transition-state theory with Eckart tunneling on ωB97M-V//ωB97X-D3(BJ) gives the gas-phase reaction TiI4 + CH3SH → Ti(CH3S)I3 + HI (remark: this method missed its lab check on rates) a log10 k at 100 °C (high-pressure limit, k in cm³ molecule⁻¹ s⁻¹) of -24.8, a log10 k at 200 °C (high-pressure limit, k in cm³ molecule⁻¹ s⁻¹) of -22.4, a log10 k at 300 °C (high-pressure limit, k in cm³ molecule⁻¹ s⁻¹) of -20.8 and a log10 k at 400 °C (high-pressure limit, k in cm³ molecule⁻¹ s⁻¹) of -19.7.

transition-state theory with Eckart tunneling on r2SCAN-D4//ωB97X-D3(BJ) predicts that the gas-phase reaction Sn(CH3)Cl3 + HCl → SnCl4 + CH4 (remark: the same calculation in ωB97M-V missed its lab check on rates) has a log10 k at 100 °C (high-pressure limit, k in cm³ molecule⁻¹ s⁻¹) of -30.7, a log10 k at 200 °C (high-pressure limit, k in cm³ molecule⁻¹ s⁻¹) of -27.1, a log10 k at 300 °C (high-pressure limit, k in cm³ molecule⁻¹ s⁻¹) of -24.7 and a log10 k at 400 °C (high-pressure limit, k in cm³ molecule⁻¹ s⁻¹) of -23.0.

transition-state theory with Eckart tunneling on PW6B95-D3(BJ)//ωB97X-D3(BJ) gives the gas-phase abstraction Cu(hfac)(vtms) + OH → Cu(Si(CH2)(CH3)2(CHCH2))(hfac) + H2O (hfac: hexafluoroacetylacetonate, vtms: vinyltrimethylsilane, SiC5H12) (remark: not checked against measurements; overstated, as the saddle lies below the reactants) a log10 k at 100 °C (high-pressure limit, k in cm³ molecule⁻¹ s⁻¹) of -9.7, a log10 k at 200 °C (high-pressure limit, k in cm³ molecule⁻¹ s⁻¹) of -10.4, a log10 k at 300 °C (high-pressure limit, k in cm³ molecule⁻¹ s⁻¹) of -11.0 and a log10 k at 400 °C (high-pressure limit, k in cm³ molecule⁻¹ s⁻¹) of -11.3.

transition-state theory with Eckart tunneling on ωB97M-V//ωB97X-D3(BJ) gives the gas-phase ligand exchange Rh(C2H4)2(acac) + AlCl3 → Rh(C2H4)2Cl + Al(acac)Cl2 (acac: acetylacetonate) (remark: not checked against measurements; overstated, as the saddle lies below the reactants; another path may be far faster) a log10 k at 100 °C (high-pressure limit, k in cm³ molecule⁻¹ s⁻¹) of -10.6, a log10 k at 200 °C (high-pressure limit, k in cm³ molecule⁻¹ s⁻¹) of -11.6, a log10 k at 300 °C (high-pressure limit, k in cm³ molecule⁻¹ s⁻¹) of -12.2 and a log10 k at 400 °C (high-pressure limit, k in cm³ molecule⁻¹ s⁻¹) of -12.6.